Calculated properties

Compound & Space group & System & Method & Remark & Result & experiment \\
\hline
tetragonal Pb1 S2 & I4/mcm, tetragonal & +1% biaxial strain in the (100) plane, other dimensions held & PBEsol & - & E(ε) − E(0) 1.571 meV per atom; average in-plane stress (tensile positive) 1.192 GPa & - \\
trigonal As3 Ga1 In2 & P3m1, trigonal & - & HSE06 & doubtful: the run may have ended in a false, metastable or unconverged electronic or spin state & theoretical band gap 0.00 eV & - \\
sphalerite ZnTe & - & +1.5% biaxial strain in the (110) plane & PBEsol & - & D_calc 5.631 g cm⁻³; mean nearest-neighbour (NN) spacing 2.637 Å; shortest center-to-vertex distance in the Zn coordination polyhedron 2.637 Å; longest center-to-vertex distance in the Zn coordination polyhedron 2.652 Å; out-of-plane strain ε⊥ for the (110) orientation -1.015 % & unstrained ZnTe (zincblende, F-43m): density = 5.636 g/cm³ \\
orthorhombic Ba3 Hf1 O9 Zr2 & Cmmm, orthorhombic & - & PBE & - & E_f -3.32 eV/atom & - \\